r2SCAN+rVV10 predicts that KNaTe (Pnma) has an enthalpy of formation of -1.2 eV atom⁻¹.
r2SCAN predicts that Ni3Hg2S2 (R-3m) has an enthalpy of formation of -0.3 eV atom⁻¹.
r2SCAN gives Rb2CaMgF6 (Fm-3m) an enthalpy of formation of -3.6 eV atom⁻¹.
PBE gives KNpO3 (Pm-3m) an enthalpy of formation of -2.7 eV atom⁻¹.
PBE gives CsSrGaF6 (F-43m) an enthalpy of formation of -3.1 eV atom⁻¹.
r2SCAN gives ScOs2B3 (Cmcm) an enthalpy of formation of -0.6 eV atom⁻¹.
HSE06 predicts that LaTiTaO6 (P-31c) has an enthalpy of formation of -3.3 eV atom⁻¹.
r2SCAN gives Nb2OsB2 (P4/mbm) an enthalpy of formation of -0.7 eV atom⁻¹.